compound; case; method; remark; result
1,2,4-triazole adsorbed on amorphous HfO2 with 6.7 OH per nm²; coverage 0.84 per nm², intact; rev-vdW-DF2//r²SCAN+rVV10; "not checked against measurements; one small patch, and a learned potential made the glass"; adsorption energy (negative if bound) -1.31 eV
CH₃CCH* on Si-terminated IrSi(011) (setting with b < a < c); -; r²SCAN+rVV10//rev-vdW-DF2; the same calculation in rev-vdW-DF2 missed its lab check; "adsorption energy E_ads (negative = bound) -2.55 eV; formation energy w.r.t. CH₄(g) + H₂(g) 2.76 eV"
single Al adatom on uncoated ZrN(100); without surface reaction; PBEsol; the same calculation in r2SCAN+rVV10 missed its lab check; energy gain on adsorption of an isolated atom, E(slab) + E(free atom) − E(adatom/slab) 3.37 eV
amorphous InGaZnO₄ with a low mass density of 5.24 g cm⁻³; "O atom (bonded to 2 Ga and 1 Zn; 3.61 Å from the defect) at an O vacancy (charge 0; the missing O was bonded to 1 In, 1 Ga and 1 Zn; nearest metals Zn at 1.6 Å, Ga at 1.8 Å, In at 2.5 Å, Zn at 2.6 Å and In at 3.1 Å)"; HSE06 on r²SCAN geometries; "such values missed their lab check; a learned potential made the glass"; ¹⁷O quadrupolar coupling constant C_Q 4.95 MHz
conversion of adsorbed CHCHCHCHCHO and adsorbed oxygen into adsorbed CCHCHCHCHO and adsorbed OH on Ni(111); -; rev-vdW-DF2; -; "r(C···H) of the scissile bond in the transition structure 1.43 Å; dTS(H-O), forming bond 1.29 Å; ν_imag of the transition state (magnitude, slab frozen) 1640 cm⁻¹; Bader charge on the adsorbate in the transition state (net) -1.64 e; ΔE_ZPE‡ for the forward reaction -0.14 eV"
Sc in place of Al paired with a vacancy of N at the 180° domain wall on (21-30) in wurtzite AlN; an IDB* with a kink every 2½ cells, whose step moves those kinks, charge +1, defect at (0.333, 0.667, 0) and (0.333, 0.667, -0.5) of the non-polar parent's cell, one defect per 82 Å² of wall; r²SCAN+rVV10; not checked against measurements; pristine-wall migration barrier for the same area of wall 1.025 eV
HCl adsorbate on a clean TiN(100) substrate; coverage 0.86 per nm², reacted: split into Cl (on Ti) and H (on Ti), 1 Cl-H bond opened; vdW-DF2; -; shortest Cl-Ti bond length between adsorbate and surface 2.36 Å
V_O with 2 N substituted for 2 adjacent O near the amorphous SiO₂/amorphous InGaZnO₄ interface (model 2); 1.3 Å into the a-InGaZnO₄ from interface 2; TASK; "one site in one model; the glass itself may hold the carrier; a nearby site is lower; a lower state of another sort isn't counted; the defect moves or rebonds away from this site; includes a wider rearrangement of the stack; an unsure charge correction; the same calculation in HSE06 missed its lab check"; "(+4/+3) charge transition level above the VBM of amorphous InGaZnO₄ 0.33 eV; (+3/0) charge transition level above the VBM of amorphous InGaZnO₄ 0.58 eV"
the reaction Al(CH3)3Cl* → Al(CH3)2Cl* + CH3* on Al/Ni-terminated NiAl(110); -; RPBE//rev-vdW-DF2; this method puts whole depositions too far uphill; reaction energy at infinite separation of the adsorbed species -0.22 eV
(111) surface of silicon with one Br atop every top-layer Si atom; etch step (*Si)3SiBr + Br(g) → (*Si)2SiBr2 + *Si• (Br• breaking the Si-Si back bond), 1.15 nm² surface cell; rev-vdW-DF2//r²SCAN+rVV10; "not checked against measurements; without the halogen atom's spin-orbit coupling"; "reactant adsorption energy before reaction (negative means binding) -0.50 eV; reaction energy from the separated reactants to the product, at the best site found 1.33 eV"
SiO₂(101) (α-cristobalite, single SiOH: 4.9 nm⁻²); "Mo atom (in Cl2H2MoNO; bonded to O, N and 2 Cl, and to O of the surface) of the adsorbed product of the step O-MoOCl3* + NH3 → O-MoOCl2(NH2)* + HCl (earlier: MoOCl4 binds at O-H and loses Cl as HCl), θ = 0.61 nm⁻²"; r²SCAN on r²SCAN+rVV10 geometries; the product may have lower forms; ground-state q_Bader(Mo) 2.55 e
Ru(0001) surface covered by disordered RuO₂ with 3.8 OH/nm² (Ru native-oxide model); "reaction Ru(tmm)(CO)3 → Ru(tmm)(CO)2* + CO* (and then CO leaves to the gas; Ru(tmm)(CO)3 = tricarbonyl(trimethylenemethane)ruthenium), 1.57 nm² supercell"; RPBE//r²SCAN+rVV10; "r2SCAN+rVV10 missed its lab check on barriers; its electronic state is in doubt; one patch of a glass that a learned potential made"; ΔETS (vs. separated reactants) 2.24 eV